First-principles data

Formula; Symmetry; Case; Method; Remark; Result
amorphous phase of In-Ga-Zn-O with 3:1:2 cation stoichiometry; -; "O atom (bonded to 3 In and 1 Zn; 2.94 Å from the defect) at an O vacancy (charge 0; the missing O was bonded to 3 In and 1 Ga; nearest metals In at 1.5 Å, Ga at 1.8 Å, In at 2.3 Å, In at 2.4 Å and Zn at 3.0 Å)"; LAK on r2SCAN geometries; "such values missed their lab check; a learned potential made the glass; it may ionize in a larger cell; the sign means little, as η is near 1"; electric quadrupole coupling constant C_Q of the O-17 nucleus -2.24 MHz
MoO2Cl2 on GaN(10-10) where each outermost Ga holds one OH and each outermost N holds one H; -; molecularly adsorbed at 1.01 per nm²; r2SCAN+rVV10; -; "shortest bond from adsorbate Mo to surface O 2.31 angstrom; d_min(H···Cl) for N-H···Cl hydrogen bonds donated by the surface 2.54 angstrom; largest change in Mo-Cl bond length on adsorption 0.185 angstrom; largest change in Mo-O bond length on adsorption 0.004 angstrom"
reaction MoH2Cp2(g) + 6 O3(g) → Mo(s) + 8 CO2(g) + 2 CO(g) + 6 H2(g); -; -; r2SCAN+rVV10//rev-vdW-DF2; this method missed its lab check, putting depositions too far uphill; "reaction energy without zero-point or thermal corrections -43.98 eV; Gibbs reaction energy at 200 °C, all gases at 1 bar each -50.36 eV; Gibbs reaction energy at 300 °C, all gases at 1 bar each -51.55 eV; Gibbs reaction energy at 400 °C, all gases at 1 bar each -52.73 eV"
aqueous conversion of [Cd(C2H3O2)(OH)(H2O)3] (distorted trigonal bipyramidal, singlet, ligand bound by 1 carboxyl O) to [Cd(C2H3O2)(OH)(H2O)2] (trigonal bipyramidal, singlet, ligand bound by 2 carboxyl O); -; "balanced by liquid water; ligand, in any protonation state: acetate"; r2SCAN-D4/SMD//B3LYP-D4 with no outer waters; not checked against measurements; standard Gibbs energy change (ΔG°, 25 °C) -3.7 kJ/mol
amorphous Ga-Zn mixed oxide with a molar Ga-to-Zn ratio of 1:1; -; "Ga atom (bonded to 4 O; 3.89 Å from the defect) at interstitial H (charge +1; as a hydroxyl; nearest metals Ga at 2.4 Å, Zn at 2.5 Å, Ga at 2.6 Å, Zn at 3.1 Å and Zn at 3.1 Å)"; r²SCAN; "such values missed their lab check; a learned potential made the glass; includes a lasting rearrangement of the glass"; "⁷¹Ga C_Q -10.1 MHz; quadrupolar asymmetry parameter ηQ 0.60"
monoclinic ZrO2; P21/c; Si on Zr's site next to Ti on Zr's site, charge -1, spin 1/2, about C1 symmetry, nucleus: Zr with 7 O at 2.06 to 2.29 Å, 3.34 Å from the atom with the most spin; PBEsol on HSE06 geometries; -; N↑ − N↓ in the atom's Voronoi cell 0.012 electrons
the reaction Rh(hfac)(CO)2* → Rh(CF3C(O)CC(CF3)O)(CO)2* + H* on Rh(211) precovered with 5.6 O per nm²; -; 1.78 nm² cell, hfac: hexafluoroacetylacetonate; optB88-vdW//rev-vdW-DF2; the same calculation in rev-vdW-DF2 missed its lab check on clean surfaces' barriers; "energy barrier for the surface reaction from the adsorbed initial state 1.52 eV; ETS − E(gas-phase reactant) -0.66 eV"
monoclinic hafnium oxide; No. 14; Ir_Hf center, charge state +2, total spin 3/2, approximate point group C1; r2SCAN on HSE06 geometries; the ground state is unsure; "spin population summed over all Hf atoms 0.03 electrons; spin population summed over all Ir atoms 1.54 electrons; spin population summed over all O atoms 1.43 electrons"
hydroxylated α-Al2O3(0001), with 15.3 bridging OH per nm²; -; reaction O-H* + GeCl4 → O-GeCl3* + HCl (first ligand exchange), lateral cell size 1.37 nm²; RPBE//r2SCAN+rVV10; r2SCAN+rVV10 missed its lab check on barriers; "activation barrier (largest energy increase from a minimum to a saddle) 1.07 eV; energy of the transition state with respect to the infinitely separated reactants 1.30 eV; overall activation energy (maximum energy increase from any state to any later state, including desorption) 1.30 eV"
α-PbO2-type TiO2 co-doped with 1 Er on Ti sites and 1 F on O sites in 16 formula units; -; lowest-energy configuration found, zero stress, space group P1; r2SCAN+rVV10; "not checked against measurements; the α-PbO2-type cell's phonons weren't tested"; "smallest of the lattice parameters a, b and c 4.581 angstrom; median of the lattice constants a, b and c 4.926 angstrom; max(a, b, c) 5.512 angstrom; formula-unit volume 31.09 Å^3; maximum displacement from an ideal lattice site 0.31 angstrom"
hexagonal silicon carbide (SiC); No. 186; cleavage on the (10-10) plane, 6H in Ramsdell notation; r²SCAN; "this method missed its lab check; may depend on the slab's thickness; leaves out plastic flow and lattice trapping"; "Griffith K_Ic for the least tough crack-front direction 1.81 MPa m^0.5; maximum Griffith mode-I fracture toughness over crack-front directions 1.85 MPa m^0.5"
protolytic elimination of CH3OH from Si(NH2)(OCH3)3 + NH3 to form Si(NH2)2(OCH3)2 in the gas phase; -; -; ωB97M-V//ωB97X-D3(BJ); this method missed its lab check on activation energies; ΔH‡(298 K) relative to separated reactants on the singlet surface 103.2 kJ/mol
Ir(acac)(CO)2 adsorbed on Ir(211) precovered with 5.5 H per nm²; -; 1.82 nm² cell, acac: acetylacetonate; rev-vdW-DF2; an adsorbed state may be short-lived; "shortest bond from adsorbate Ir to surface Ir 2.63 angstrom; shortest O–Ir bond length between adsorbate and surface 2.17 angstrom; shortest C–Ir bond length between adsorbate and surface 1.97 angstrom; maximum C–C bond distance in the adsorbate 1.50 angstrom; longest intra-adsorbate C-O bond length 1.26 angstrom; Ir–O bond distance in the adsorbate 2.14 angstrom"
cubic indium arsenide (InAs); No. 216; cleavage on the (100) plane, fracture surfaces ending in In and As layers respectively, originally 1.53 Å apart; r²SCAN; -; "unrelaxed separation energy at an opening displacement of 1.4 Å 2.037 J m⁻²; unrelaxed separation energy at an opening displacement of 1.9 Å 2.517 J m⁻²; unrelaxed separation energy at an opening displacement of 2.6 Å 2.800 J m⁻²; unrelaxed separation energy at an opening displacement of 3.6 Å 2.932 J m⁻²"
cubic yttrium oxide; No. 206; F_O-Ge_Y associate, charge -1, spin 1/2, on the Y site with 6 O at a mean 2.28 Å, about C1 symmetry, nucleus: F with 3 Y at 2.20 to 2.38 Å, part of the defect, 2.93 Å from the atom with the most spin; HSE06; in a test radical the isotropic part was over 25% off the all-electron value; "principal fluorine-19 hyperfine coupling closest to zero -21.3 MHz; ¹⁹F principal hyperfine coupling constant (intermediate in magnitude) -27.2 MHz; largest-magnitude principal value of the ¹⁹F hyperfine tensor -36.2 MHz; AFC^core(¹⁹F) 1.77 MHz"
O vacancy near the interface of Hf0.5Zr0.5O2 on SiO2 on Si(001); -; 0.1 Å into a-Hf0.5Zr0.5O2 from interface 2 (first SiO2-Hf0.5Zr0.5O2 interface); TASK; "one site in one model; one charge is only metastable; the glass itself may hold the carrier; the same calculation in HSE06 missed its lab check"; Et − Ev (0/-1), Si 1.05 eV
zinc blende GeSi; No. 216; W_Ge center, ordered host, defect in charge state -2; PBEsol; from a small supercell, whose images affect the defect strongly; "shortest W–Si distance around W (×4) 2.37 angstrom; stretching force constant between tungsten and each of its 4 nearest silicon atoms 12.3 eV/Å²"
CuAu-I ordered InGaAs2; No. 115; Si_In-V_In associate, In and Ga in alternate (001) planes (the real alloy is mostly random), charge -2, Cs symmetry, local vibrational mode: the highest of 3; RPBE at r2SCAN's lattice; -; harmonic frequency calculated in the 64-atom host supercell with one k-point 366 cm-1
adsorbed titanium cluster of 5 atoms on single-layer MoTe2; -; most stable structure located, not reacted with the substrate; PBEsol; "the same calculation in r2SCAN+rVV10 missed its lab check; rests on an intact structure that is metastable against reacting with the surface"; E_detach (one atom to an isolated adatom) 2.47 eV
near-interfacial Si-site C in the SiO2/4H-SiC(1-100) system; -; 0.3 Å into 4H-SiC from interface 2, site bonded to 3 C + 1 O; HSE06; "one site in one model; one charge is only metastable; this method missed its lab check; includes rebonding"; ΔQ = (Σ mi ΔR_i²)^½ between charge states 0 and -2 7.8 amu^½ Å
interstitial H near the interface of SiO2 on relaxed Si0.25Ge0.75(001); -; d = 1.0 Å into a-SiO2 (interface 2), coordination 1 Ge + 1 Si for charge +1 and 1 Si for charge -1; r²SCAN; "one site in one model; a metastable level in HSE06; the same calculation in HSE06 missed its lab check"; ε(+1/0) − E_VBM, Si0.25Ge0.75 0.33 eV
amorphous phase of In-Ga-Zn-O with 1:1:2 cation stoichiometry; -; "O atom (bonded to 1 In, 1 Ga and 1 Zn; 3.62 Å from the defect) at two interstitial H from a split H2 (charge 0; as one H on metal and a hydroxyl; the metals nearest to either H are Zn at 1.6 Å, Zn at 2.5 Å, In at 2.6 Å, In at 2.6 Å and In at 2.8 Å)"; r²SCAN; "not checked against measurements; a learned potential made the glass; with the core hole its sign may differ"; "initial-state O 1s binding energy relative to the average for oxygen in the defect-free film -0.01 eV; initial-state chemical shift of the O 1s XPS binding energy from the same atom's defect-free value 0.15 eV"
WSi2; I4/mmm; Sc migration by the vacancy mechanism, on W's site, paired with a vacancy of W, rich limits set by the pure elements or spontaneous vacancies, ignoring other compounds; optB86b-vdW on r2SCAN geometries; "the same calculation in r2SCAN missed its lab check; may not be converged with the cell's size; an upper bound; diffusion in real samples may be far faster"; "activation energy for diffusion including vacancy formation in the tungsten-rich limit 9.23 eV; activation energy for diffusion including vacancy formation in the silicon-rich limit 8.31 eV"
cubic ruthenium (Ru); No. 225; under [221] uniaxial tensile stress; r²SCAN; past the first instability in r2SCAN; "elastic strain energy per atom under a tensile strain of 5% 51.5 meV/atom; elastic strain energy per atom under a tensile strain of 7.5% 108.4 meV/atom; elastic strain energy per atom under a tensile strain of 10% 180.1 meV/atom; elastic strain energy per atom under a tensile strain of 12.5% 261.8 meV/atom; elastic strain energy per atom under a tensile strain of 15% 348.1 meV/atom; elastic strain energy per atom under a tensile strain of 16.2% 390.7 meV/atom"